Calculated properties

crystal & method & remark & segregation energy referenced to the identical defect in bulk Al₃Sc (negative values favor segregation) [eV] \\
\hline
diffusion of the Sc vacancy along the Σ11 (113)[1-10] symmetric tilt grain boundary in L12 Al3Sc & RPBE & not checked against measurements & -0.50 \\